DFT results

Crystal  Space group  Case  Theory  Remark  Result
amorphous indium gallium zinc oxide with an atomic ratio of In:Ga:Zn = 3:1:1  -  O atom (bonded to 1 In and 2 Ga at 1.82 to 2.08 Å), no defects, quench #8  r²SCAN  such values missed their lab check; a learned potential made the glass  ¹⁷O quadrupole coupling C_Q (eQV_zz/h) 5.79 MHz; asymmetry parameter η of the electric field gradient tensor 0.48
Sb-doped 2H-MoTe₂ (P63/mmc) with 2.08% of Te sites substituted (5.4×10²⁰ cm⁻³)  -  neutral dopants periodically arranged in the layered bulk, cell fixed to the undoped r2SCAN+rVV10 one, spin-orbit interaction omitted  HSE06 on r²SCAN+rVV10 geometries  this method missed its lab check  c-axis optical mass m*_opt (undoped host, rigid bands, same hole concentration) 2.13 mₑ; optical mass m*_opt normal to c (undoped host, rigid bands, same hole concentration) 0.909 mₑ
monoclinic HfO2  P21/c  Si on Hf's site next to a vacancy of O, on the O site with 3 Hf neighbours at a mean 2.08 Å, net spin 0 μB at charge +2 and 1 μB at charge +1  HSE06  one charge is never the lowest (negative U); from an extrapolated curve; such barriers missed their lab check, and real ones can be far lower  classical electron capture barrier at charge +2 from the configuration coordinate diagram 0.01 eV
atomic Cl adsorbed on Si-terminated NbSi2(10-12) precovered with 11.7 F per nm²  -  1.53 nm² cell  rev-vdW-DF2  the surface itself rearranges; the layer rearranges into a lower form than its reference; the layer has a lower arrangement that the search missed; may include a further rebuilding of the surface  d(Cl_ads–Si_surf), shortest 2.15 angstrom; d(Cl_ads–Nb_surf), shortest 2.68 angstrom
ordered Hf₀.₅Zr₀.₅O₂  Pc  F substitutional on O neighboring interstitial H, on the O sublattice with 1 Hf and 2 Zr neighbours, average bond length 2.11 Å, total magnetization 1 μB for q = +1 and 0 μB for q = 0, in a metastable structure at q = +1  HISS  one charge is never the lowest (negative U); such values missed their lab check  reorganization energy in charge state +1, from the optimized geometry of charge state 0 1.80 eV; Huang–Rhys factor for lattice relaxation after the charge-state change 0 → +1, evaluated in charge state +1 49; effective vibrational energy ħΩ of the charge +1 state along the +1/0 configuration coordinate 34 meV; reorganization energy in charge state 0, from the optimized geometry of charge state +1 2.10 eV; Huang–Rhys factor for lattice relaxation after the charge-state change +1 → 0, evaluated in charge state 0 46; effective vibrational energy ħΩ of the charge 0 state along the +1/0 configuration coordinate 42 meV
V_As–F complex near the Al₂O₃/cation-terminated In₀.₅Ga₀.₅As(001) interface  -  d = 2.0 Å into In₀.₅Ga₀.₅As, measured from interface 1 (Al₂O₃ on the upper, cation-terminated (001) face of In₀.₅Ga₀.₅As)  r²SCAN  one site in one model; a metastable level in HSE06; its depth differs with its charge; the same calculation in HSE06 missed its lab check  (+2/+1) charge transition level above the VBM of In₀.₅Ga₀.₅As 0.12 eV
potassium-doped Hf₀.₅Zr₀.₅O₂ in the polar Pca2_1 phase, K on 6.25% of cation sites with compensating V_O on 4.69% of O sites  -  fully relaxed, single Hf₁₅Zr₁₅K₂O₆₁ SQS  LDA  not checked against measurements; a more distorted form of the stress-free polar phase is lower  mean high-frequency relative permittivity 5.15
amorphous In-Ga-Zn oxide (In:Ga:Zn = 1:3:2)  -  Zn atom (bonded to 4 O; 3.75 Å from the defect) at interstitial H (charge +1; as a hydroxyl; nearest metals Ga at 2.3 Å, Ga at 2.4 Å, Zn at 2.5 Å, Zn at 2.9 Å and Ga at 3.1 Å)  r²SCAN  not checked against measurements; a learned potential made the glass; includes a lasting rearrangement of the glass; without the cell's charged background, about 0.2 eV higher per unit of positive charge; with the core hole its sign may differ  initial-state Zn 1s core-level binding energy shift relative to the Zn average in the defect-free film 0.62 eV; change in the atom's initial-state Zn 1s binding energy on introducing the defect -0.04 eV
transfer of a N(CH₃)₂ ligand from adsorbed Al(N(CH₃)₂)2(Cp) to the Al-terminated NiAl(100) surface, leaving Al(N(CH₃)₂)(Cp)*  -  -  harmonic transition-state theory on optB88-vdW//rev-vdW-DF2  the same calculation in rev-vdW-DF2 missed its lab check on barriers  reactive sticking coefficient at 300 °C (log10) 0.0
ordered Mg₀.₂₅Zn₀.₇₅Se  P-43m  Al substitutional on Zn, atomically ordered alloy, growth limit most favourable to defect formation, aluminum and zinc chemical potentials of -0.07 and 0 eV, respectively, measured from the elements  r²SCAN with HSE06 band edges + a hydrogenic model with r²SCAN's band mass  not checked against measurements  E_f(q = 0, EF = E_VBM) 0.88 eV
(0001) surface of ruthenium with every fcc hollow occupied by one hydrogen atom  -  surface Ru atom (bonded to H and 12 Ru; 2.1 Å below the adsorbate-free surface's top heavy atom; one of 3 alike) beside intact adsorbed AlH3(NMe3), areal coverage of 0.99 per square nanometer  r²SCAN ΔSCF on r²SCAN+rVV10 geometries  its lab check passed, but had no case like this  BE(Ru 3d5/2) relative to the Fermi edge with single-line experimental calibration 280.01 eV; Ru 3d5/2 CLS relative to the substrate component 0.02 eV; ΔBE_initial(Ru 3d5/2) vs. substrate peak 0.04 eV; final-state component of the Ru 3d5/2 CLS (referenced to the substrate line) -0.02 eV
Ge  -  Sb on a lattice site neighboring a Ge vacancy, at the measured lattice, charge 0, spin 1/2, about Cs symmetry, nucleus: Ge with 4 Ge at 2.45 to 2.46 Å, 4.09 Å from the atom with the most spin, mean of 2 alike  PBEsol on HSE06 geometries  another electronic state than HSE06's; the isotropic part lacks core polarization  ⁷³Ge isotropic HF parameter a -0.81 MHz; ⁷³Ge anisotropic hf coupling A_aniso (A∥ = A_iso + 2A_aniso) 0.05 MHz
C  Fd-3m  Ge on a lattice site neighboring a C vacancy, charge -1, spin 1/2, about C2h symmetry, nucleus: C with 4 C at 1.52 to 1.56 Å, 1.52 Å from the atom with the most spin, mean of 4 alike  HSE06  -  ¹³C hyperfine A-tensor eigenvalue closest to zero -4.30 MHz; intermediate-magnitude principal value of the ¹³C hyperfine tensor -8.54 MHz; ¹³C hyperfine principal value Azz (largest in magnitude) -9.40 MHz; core-polarization contribution to the ¹³C isotropic hyperfine coupling constant -0.81 MHz
Ag_i in amorphous ZrSiO₄  -  +1 charge state, average over supercells  r²SCAN  a learned potential made the glass  Bader charge of Ag at the transition state of migration 0.65 e; transition-state total magnetic moment for migration 0.0 μB; nearest-neighbour distance of Ag at the migration saddle point 2.19 angstrom; network deformation energy of the glass in the activated state of the diffusion hop 0.86 eV
tetragonal MoSi₂(110) ∥ 3C-SiC(111) (Si-terminated) coincidence interface with S on an Si site  -  solute at the most compressed of the Si sites, 0.71 nm² of interface per solute, matching 4:9 surface unit cells, rotated 0.1°, SiC at -2% and -2.3% strain  r²SCAN  not checked against measurements; an idealized interface, with no sites tried inside the SiC  energy change on moving the solute from a substitutional site in bulk MoSi₂ to the segregation site -0.90 eV
amorphous indium gallium zinc oxide with an atomic ratio of In:Ga:Zn = 1:4:1  -  O atom (bonded to 1 In and 2 Ga; 3.88 Å from the defect) at interstitial H (charge -1; as a hydroxyl; nearest metals Ga at 2.3 Å, Ga at 2.4 Å, Ga at 2.6 Å, Ga at 2.7 Å and Ga at 2.8 Å)  HSE06 on r²SCAN geometries  such values missed their lab check; a learned potential made the glass; metals trap two of the electrons, and in HSE06 such forms are almost never as stable as charge +1; includes a lasting rearrangement of the glass  ¹⁷O quadrupole coupling C_Q (eQV_zz/h) 5.00 MHz